| Crystal | System | Theory | Remark | Average magnitude of the ¹⁷O quadrupole coupling constant C_Q over all O atoms [MHz] | Site-averaged magnitude of the ¹⁷O NMR quadrupolar coupling C_Q (69 sites with 3 metal atoms in the first coordination shell) [MHz] | Site-averaged magnitude of the ¹⁷O NMR quadrupolar coupling C_Q (27 sites with 4 metal atoms in the first coordination shell) [MHz] |
|---|---|---|---|---|---|---|
| low-density a-InGaZnO₄ (ρ = 5.24 g/cm³) | 96 O atoms, no defects, quench #4 | r²SCAN | such values missed their lab check; a learned potential made the glass | 4.26 | 4.96 | 2.46 |